{"compound": "monoclinic Rb₃LuF₆", "space_group": "No. 12", "system": "(010) surface plane, 9.9-Å-thick slab", "method": "DFT (PBEsol)", "electron affinity [eV]": 1.92}
{"compound": "trigonal In₂Ga₂PSb₃", "space_group": "No. 156", "system": "(11-20) surface plane, 6.5-Å-thick slab", "method": "hybrid DFT (HSE06)", "electron affinity [eV]": 4.17}
{"compound": "orthorhombic SiGe", "space_group": "No. 69", "system": "(100) surface plane, slab thickness 13.7 Å, H-passivated", "method": "DFT (PBEsol)", "electron affinity [eV]": 3.89}
{"compound": "tetragonal tantalum(IV) oxide", "space_group": "No. 88", "system": "(110) surface plane, 6.8-Å-thick slab", "method": "DFT (PBEsol)", "electron affinity [eV]": 3.88}
{"compound": "BaV2CoO8", "space_group": "P-3", "system": "(10-10) surface, 13.4 Å film", "method": "r²SCAN+rVV10", "remark": "doubtful", "electron affinity [eV]": 6.66}
{"compound": "tetragonal Ba₂HfO₄", "space_group": "No. 139", "system": "(001) surface plane, 13.3-Å-thick slab", "method": "PBE0@PBE", "electron affinity [eV]": 0.55}
{"compound": "monoclinic Ga₂AlP₃", "space_group": "No. 9", "system": "(010) surface plane, 5.8-Å-thick slab", "method": "vdW-DF-cx", "electron affinity [eV]": 5.04}
{"compound": "tetragonal strontium selenate", "space_group": "No. 88", "system": "(001) surface plane, 12.1-Å-thick slab", "method": "DFT (PBEsol)", "electron affinity [eV]": 3.60}